Simulation summary

α-quartz SiO2, +1% biaxial strain in the (0001) plane, other dimensions held by DFT (PBEsol) => calculated band gap 5.65 eV [experiment: unstrained SiO2 (quartz, P3121): band gap = 9.0 eV (approximate)]
BaLi [Pm-3m, No. 221] by BLYP => calculated band gap 0.00 eV
LaMg2Ge2 [P-3m1, No. 164] by MACE-MPA-0 (machine-learned potential) => formation energy -0.51 eV/atom
α-Zr2N2S, -1% biaxial strain in the (0001) plane by mBJ => electron effective mass 0.44 m_e
KBa3 [Fm-3m] by DFT (PBEsol) => density 3.050 g/cm³, mean distance to the nearest neighbour 4.304 Å, lattice constant a 9.940 Å, mean distance from K to its 8 nearest neighbours 4.304 Å, mean distance from Ba to its 8 nearest neighbours 4.304 Å
rhombohedral Al4C3, +1% biaxial strain in the (0001) plane, other dimensions held by MACE-MPA-0 (machine-learned potential) => energy relative to the unstrained cell 3.100 meV/atom, mean in-plane stress, positive in tension 4.126 GPa
ordered YSc0.5In0.5N2 [R-3m, No. 166] by DFT (PBEsol) => static dielectric constant 52.1
Pt2Ga3 [P-3m1, No. 164], on the lattice of Ni2Ga3 by DFT (r2SCAN) => resistivity times mean free path, ρλ (along c) 25.43 10⁻¹⁶ Ω m²
In2GaN3 [P-3m1] by RPBE+D3 => volume 11.8 Å³/atom
chalcopyrite NaPN2 by HSE06@PBE => calculated smallest direct gap 6.304 eV
MgAlSi [P4/nmm, No. 129] by PBE+D3(BJ) => volume 17.3 Å³/atom
Al2AsSb [P-4m2], +0.75% biaxial strain in the (001) plane by DFT (LDA) => calculated smallest direct gap 0.620 eV
ordered HgS0.5Te0.5 [R3m, No. 160] by Stillinger-Weber (force field) => volume 29.0 Å³/atom
NiAs-type TiAs [P63/mmc] by DFT (PBEsol) => density of states within about 0.2 eV of the Fermi level 0.802 states/eV per atom, mean Fermi velocity 2.996 10⁵ m/s, shear modulus (Hill average) 69.74 GPa, Young's modulus (Hill average) 176.9 GPa, elastic constant C11 178.6 GPa, elastic constant C12 72.03 GPa
ordered AlP0.5As0.5 [P3m1, No. 156] by HSE06@PBE => calculated smallest direct gap 2.697 eV
ScInAlN3 [P3m1] by DFT (r2SCAN) => formation energy -1.10 eV/atom